Computed values

bare w-ZnO(10-10), surface Zn atom (bonded to 3 O, and to N of the adsorbate; level with the adsorbate-free surface's top heavy atom; Zn-O 1.94 to 2.06 Å, Zn-adsorbate N 2.03 Å) beside the adsorbed product of the step Hf(NMe2)4 → Hf(NMe2)3* + NMe2*, coverage 0.75 per nm² by r2SCAN on r2SCAN+rVV10 geometries (remark: the product may have lower forms) → atoms-in-molecules (AIM) charge on Zn in the ground state 1.23 e, q_Bader(Zn) with the core hole (hole charge included) 1.79 e